Compound	Space group	Functional	Volume [Å³ per atom]
LiBa3Mg	Pmc2_1, no. 26	DFT-PBEsol	45.3